{"compound": "intermetallic La2PtCuZn4", "space_group": "Amm2", "method": "DFT-PBEsol", "remark": "without LO-TO splitting", "ω_max(Γ) [cm^-1]": 181}